PtSrSi$_{3}$ (I4mm, tetragonal) was studied in DFT (r2SCAN), where its shear modulus equals 58.1 GPa, its Young's modulus equals 148 GPa, its Poisson ratio equals 0.27, its density equals 6.59 g/cm³, its hydrostatic bulk modulus equals 106 GPa and its universal anisotropy index equals 0.10.